r2SCAN gives Cd_In in indium(III) arsenide (charge -1) (remark: the host's gap nearly or wholly closes in this functional) an on-site force constant of Cd (in any direction) of 5.8 eV/Å².